crystal & system & functional & remark & result \\
\hline
CH3CH2CH2CH3 adsorbed on W(110) & - & optB88-vdW//rev-vdW-DF2 & the same calculation in rev-vdW-DF2 missed its lab check on binding energies & ΔG_ads (harmonic approximation, 200 °C, 10 Pa) 0.57 eV; ΔG_ads (harmonic approximation, 300 °C, 10 Pa) 0.80 eV; ΔG_ads (harmonic approximation, 400 °C, 10 Pa) 1.03 eV \\
β-Si3N4(10-10) with 4.5 NH2 and 4.5 NH per nm² & recoil ejection of Si(NH2) from the surface, kick along the outward normal to the group Si(NH2) as a whole, which has 3 Si-N bonds to the surface and whose Si lies 2.23 Å below the highest atom, 1.32 nm² cell at 0 K, one trajectory after a recoil of 18.95 eV & r2SCAN molecular dynamics & - & outward z-displacement of Si(NH2) at time 65.93 fs 3.54 Å; outward z-displacement of Si(NH2) at time 79.98 fs 4.02 Å; outward z-displacement of Si(NH2) at time 96.18 fs 4.53 Å \\